First-principles data

- Ba2TiSnO6 (P4/mmm), -2.25% biaxial strain in the (001) plane: LDA elastic strain energy 16.39 meV per atom, mean in-plane normal stress in the tension-positive convention -9.483 GPa
- Ba$_3$Hf$_2$SnO$_9$ (P4/mmm): MACE-MPA-0+D3(BJ) (machine-learned potential) (remark: without LO-TO splitting) highest phonon wavenumber at q = 0 (without LO–TO splitting) 726 cm⁻¹
- Fe$_2$PdNiB$_2$ (Cm), strained +2.25% in shear between [100] and [010]: PBEsol DOS near E$_F$ (about ±0.4 eV) 0.741 states/eV per atom, spin polarization near the Fermi level -34.97 %, maximum atom-resolved spin moment 2.282 μ_B, elastic strain energy 1.238 meV per atom, tangential stress 1.860 GPa
- LaYGa$_2$O$_6$ (R32): HSE06@PBE calculated bandgap 5.07 eV